First-principles data

Task: estimate the RPBE result for Ni at the Σ9 (221)[1-10] symmetric tilt grain boundary in bcc Mo (one solute atom per 0.89 nm²) (remark: the same calculation in r2SCAN missed its lab check).
Answer: E_seg at the most favorable segregation site, relative to a substitutional site in bulk Mo (negative if bound) -1.75 eV